Q: What does r2SCAN meta-GGA give for an O atom (bonded to 1 In and 2 Ga; 2.82 Å from the defect) at an O vacancy holding one H (charge +1; as H on metal; the missing O was bonded to 3 In and 1 Zn; nearest metals In at 2.1 Å, In at 2.1 Å, In at 2.5 Å, Zn at 2.7 Å and Ga at 3.1 Å) in amorphous phase of InGaZnO4 (3 K/ps quench) (remark: not checked against measurements; a learned potential made the glass; without the cell's charged background, about 0.2 eV higher per unit of positive charge; with the core hole its sign may differ)?
A: The O 1s BE shift (initial state only) vs. mean O BE of the defect-free film is -0.39 eV and the defect-induced initial-state shift in the O 1s binding energy of the same atom is 0.01 eV.